Within PBE, the (100) face of CoPd (C2/m, no. 12) (17.4 Å slab) is found to have a density of electronic states g(E) within roughly 0.2 eV on either side of the Fermi level of 1.224 states/eV per atom, a spin polarization near the Fermi level of -78.71 % and a maximum site-projected spin moment of 2.016 μB.

Within PBE+D3(BJ), ordered Sn₀.₅Ge₀.₂₅Si₀.₂₅ (R3m, no. 160) is found to have a density of electronic states g(E) within roughly 0.2 eV on either side of the Fermi level of 0.176 states/eV per atom and a mean magnitude of the group velocity on the Fermi surface of 4.666 10⁵ m/s.

Within rev-vdW-DF2, HfNbC₂ (R-3m, no. 166) is found to have a density of electronic states g(E) within roughly 0.2 eV on either side of the Fermi level of 0.324 states/eV per atom and a mean magnitude of the group velocity on the Fermi surface of 6.270 10⁵ m/s.

Within PBE, rock-salt ScSb (Fm-3m, no. 225) is found to have a density of electronic states g(E) within roughly 0.2 eV on either side of the Fermi level of 0.182 states/eV per atom and a mean magnitude of the group velocity on the Fermi surface of 6.532 10⁵ m/s.

Within r²SCAN, a (0001) slab of Ti (ca. 12 Å thick, outermost titanium exchanged for aluminum) is found to have a density of electronic states g(E) within roughly 0.2 eV on either side of the Fermi level of 0.668 states/eV per atom.

The (10-10) face of MoN (P6₃/mmc, no. 194) (7.4 Å slab) was studied in PBEsol, where its density of electronic states g(E) within roughly 0.2 eV on either side of the Fermi level equals 0.619 states/eV per atom.

Within PBEsol, Au₃AgIn (P3m1, no. 156) is found to have a density of electronic states g(E) within roughly 0.2 eV on either side of the Fermi level of 0.334 states/eV per atom.

The (110) face of HfTiGe₂Si₂ (F222, no. 22) (4.4 Å slab) was studied in r2SCAN+SOC, where its density of electronic states g(E) within roughly 0.2 eV on either side of the Fermi level equals 0.497 states/eV per atom.

Within r²SCAN, the (100) face of Co₂Al₃ (C2/m, no. 12) (11.1 Å slab) is found to have a density of electronic states g(E) within roughly 0.2 eV on either side of the Fermi level of 0.517 states/eV per atom.

BaSi₂ (P6/mmm, no. 191) was studied in PBE+D3, where its density of electronic states g(E) within roughly 0.2 eV on either side of the Fermi level equals 0.521 states/eV per atom.

An atomically thin sheet of TaSnS₄ (P2/m, no. 10) (1L) was studied in r2SCAN+D3(BJ), where its density of electronic states g(E) within roughly 0.2 eV on either side of the Fermi level equals 0.419 states/eV per atom.

Within optB86b-vdW, Pt2Mo-type VNi₂ is found to have a density of electronic states g(E) within roughly 0.2 eV on either side of the Fermi level of 0.854 states/eV per atom and a mean magnitude of the group velocity on the Fermi surface of 3.519 10⁵ m/s.